Calculated properties

Crystal	Symmetry	System	Theory	Remark	Principal ²⁹Si hyperfine value (smallest in size) [MHz]	Principal ²⁹Si hyperfine value (middle in size) [MHz]	Principal ²⁹Si hyperfine value (largest in size) [MHz]
diamond cubic Si	Fd-3m	In-vacancy complex, charge -1, spin 1, about D3d symmetry, nucleus: Si with 3 Si at 2.35 to 2.39 Å and 1 In at 2.83 Å, with the most spin, mean of 6 alike	HSE06	the isotropic part lacks core polarization	-85.0	-85.2	-119